Simulation summary

| formula | symmetry | system | theory | result |
|---|---|---|---|---|
| orthorhombic CrAg₂O₄(001) | Pnma, no. 62 | no spin | r2SCAN | surface formation energy 0.38 J/m² |
| tetragonal In₂Tl₂K₂RbI₇ | I4/mmm, no. 139 | Hᵢ | the study of a defect (r2SCAN, against HSE06's band edges) | formation energy of interstitial H⁺ with the Fermi level at the valence band maximum 0.85 eV; defect formation energy (DFE) with EF at the center of the band gap, under defect-favoring growth conditions 1.87 eV |